Simulation summary

## cubic AsGa (F-43m), Zn dopant on the Ga sublattice at the As-core Lomer dislocation (pure edge), Burgers vector 1/2⟨110⟩, line along ⟨110⟩, glide plane (001), core structure: 5/7 ring, one defect per 16.0 Å of line
r2SCAN results
remark: the crystal between the cell's cores is strongly sheared
shortest bond length of Zn at the dislocation core in the -1 charge state: 2.48 Å
Löwdin charge on Zn at the dislocation core in charge state -1: 1.20 e
separation between the most favourable binding site and the centre of the dislocation core in charge state -1: 3.3 Å
Voronoi excess volume, before segregation, of its most favourable core site at charge -1: 18.9 %